Within DD-PBE0, orthorhombic KCa<sub>2</sub>BiO<sub>5</sub> in Immm, no. 71 is found to have a calculated E<sub>g</sub>^dir of 4.001 eV. orthorhombic Ba<sub>3</sub>Sn<sub>2</sub>O<sub>7</sub> in Cmmm, no. 65 ((100)-plane biaxial strain: -0.8%) was studied in DFT-PBEsol, where its strain energy per atom equals 1.030 meV atom⁻¹ and its direction-averaged in-plane stress σ<sub>ip</sub> (positive for tension) equals -1.060 GPa. trigonal Ru<sub>2</sub>AgCu<sub>5</sub> in P3m1, no. 156 (+3% uniaxial deformation along [0001]) was studied in DFT (LDA), where its average volume per atom equals 12.6 Å3/atom. Within DFT-HSE06, hexagonal barium nickelate in P63mc is found to have a calculated band gap E<sub>g</sub> of 3.06 eV. orthorhombic Ag<sub>2</sub>In<sub>4</sub>BiSbSe<sub>4</sub> in C222, no. 21 (in the Ag<sub>2</sub>In<sub>4</sub>BiSbTe<sub>4</sub> lattice) was studied in DFT-HSE06, where its calculated band gap E<sub>g</sub> equals 0.00 eV. Within MACE-MPA-0 (machine-learned potential), MgCo4In3 in P4/mmm is found to have a formation energy per atom of 0.11 eV per atom. Rb2NaNF6 in Fm-3m was studied in SevenNet-0 (machine-learned potential), where its formation energy per atom equals -1.58 eV per atom. hexagonal Ba<sub>2</sub>TlPCl<sub>2</sub> in P-6m2, no. 187 ((0001)-plane biaxial strain: +1.5%) was studied in DFT-r2SCAN (remark: doubtful), where its directionally averaged hole effective mass (harmonic mean) equals 4.370 m₀. Within DFT-r2SCAN, monoclinic Ga<sub>2</sub>Al<sub>6</sub>N<sub>6</sub>AsP in Cm, no. 8 (+2% uniaxial deformation along [100]) is found to have a longest P bond length in the first coordination shell of 2.300 Å and an average strain perpendicular to the loading direction of -0.398 %. Within DFT-PBEsol, CrSbS2 in C2/m (remark: doubtful: it relaxed to a cell whose proportions differ from the given one's by over 8%) is found to have a magnetic moment per atom of 0.00 μB/atom. scheelite-type YVO<sub>4</sub> (-3% uniaxial deformation along [001]) was studied in DFT-r2SCAN, where its strain energy per atom equals 6.147 meV atom⁻¹ and its uniaxial stress (tension positive) equals -5.464 GPa. trigonal MgCd<sub>2</sub>Zn<sub>3</sub>S<sub>6</sub> in P3m1, no. 156 ((11-20)-plane biaxial strain: +2%) was studied in DFT-r2SCAN, where its average volume per atom equals 22.4 Å3/atom.